Calculated properties

| compound | space group | case | method | DOS near E_F (about ±0.4 eV) [states/eV per atom] |
|---|---|---|---|---|
| trigonal PtPdTe₂Se₂ | P3m1 | 1 + 1 superlattice | r²SCAN | 0.351 |
| cubic Hg₂NaSr | Fm-3m | - | r2SCAN+SOC | 0.544 |